{"formula": "GePO3F", "sg": "P21/c", "xc": "r2SCAN+rVV10", "mean electron effective mass [m_e]": 0.83}
{"formula": "CuFe2V3O12", "sg": "P-1", "xc": "r2SCAN+U", "mean electron effective mass [m_e]": 41.00}
{"formula": "SrNiO3", "sg": "P63mc", "xc": "r2SCAN+U", "mean electron effective mass [m_e]": 2.00}
{"formula": "Ra2TeSe2", "sg": "I4/mmm", "xc": "r2SCAN+rVV10", "mean electron effective mass [m_e]": 0.56}
{"formula": "NdPSe4", "sg": "P-1", "xc": "r2SCAN+rVV10", "mean electron effective mass [m_e]": 0.87}
{"formula": "NaZnAlF6", "sg": "P-31c", "xc": "r²SCAN", "mean electron effective mass [m_e]": 0.60}
{"formula": "Sb6O13", "sg": "Imm2", "xc": "r²SCAN", "mean electron effective mass [m_e]": 0.50}
{"formula": "PdCr6S8", "sg": "R-3", "xc": "r²SCAN", "mean electron effective mass [m_e]": 4.30}
{"formula": "Mg4Mn5Te3O18", "sg": "C2/c", "xc": "r2SCAN+U", "mean electron effective mass [m_e]": 0.40}
{"formula": "RbGdTe2O8", "sg": "C2/c", "xc": "r²SCAN", "mean electron effective mass [m_e]": 0.54}
{"formula": "SrMnO2I", "sg": "Cmcm", "xc": "r2SCAN+U", "mean electron effective mass [m_e]": 2.60}
{"formula": "Li4MnRhO6", "sg": "C2", "xc": "r2SCAN+U", "mean electron effective mass [m_e]": 6.40}